Simulation summary

crystal, space group, theory, remark, top optical phonon [cm⁻¹]
Y4Al2O9, P21/c, r2SCAN, without LO-TO splitting, 901
hexagonal BaZrSe3, P63/mmc, r²SCAN+rVV10, has imaginary modes; without LO-TO splitting, 305
monoclinic TiWO4, "P2/m, monoclinic", r²SCAN+U, without LO-TO splitting, 792
Mg2ZnO3, P-3m1, r2SCAN, without LO-TO splitting, 635
Mg2SnVO6, P1, r²SCAN+U, without LO-TO splitting, 735
hexagonal Sr3SbN, "P6_3/mmc, hexagonal", r²SCAN+rVV10, without LO-TO splitting, 541
tetragonal Ir2TiAl, "I4/mmm, tetragonal", r2SCAN, without LO-TO splitting, 344
hexagonal NaNbSeS, "P6_3mc, hexagonal", r2SCAN, without LO-TO splitting, 390
rhombohedral MgAs2Se4, "R-3m, rhombohedral", r²SCAN+rVV10, without LO-TO splitting, 286
triclinic CdSn2F6·6H2O, "P-1, triclinic", r²SCAN+rVV10, without LO-TO splitting, 3479
Ba4AgF10, R-3m, r2SCAN, has imaginary modes; without LO-TO splitting, 440
A15 V3Ga, Pm-3n, r2SCAN, without LO-TO splitting, 283